First-principles data

At the r2SCAN+rVV10 level, the band of the Si-O stretch of OH bonded to Si (mixed with the Si-O stretch of O bonded to Hf and Si; motion of the slab's own bonds; 2 modes per cell) at the reacting site after the step O-H* + O-Hf(C5H5)(NMe2)2* → (O)2Hf(C5H5)(NMe2)* + HNMe2 (earlier: HfCp(NMe2)3 binds at O-H and loses NMe2 as HNMe2) on amorphous SiO2 slab bearing 4.1 OH per square nanometer of surface (cell area 1.5 nm²) (remark: such values missed their lab check in r2SCAN+rVV10; one small patch, and a learned potential made the glass; the product may have lower forms) shows a harmonic wavenumber (intensity-weighted mean) of 974 cm-1 and a harmonic wavenumber with D in place of H of 973 cm-1. According to PBEsol, the band of the Si-H stretch of SiH2 bonded to two Si (4 modes per cell) at the reacting site before the step H* + H* → H2(g) (with one atom from each of two neighbouring top atoms that aren't dimerised (SiH-H and SiH-H); each site atom also has an outer H) on hydrogen-terminated Si(001) 2×1 surface (cell area 2.4 nm²) has a harmonic wavenumber (intensity-weighted mean) of 2096 cm-1.